Calculated properties

crystal	symmetry	case	method	result
ScTiNi	P-62m	Mg substituting for Sc, 1 in 9	SevenNet-0 (machine-learned potential)	substitution energy E_sub 0.46 eV
Zr2AuAg	P4/mmm	(110) surface, 6.5 Å film	DFT-HSE06	work function 3.74 eV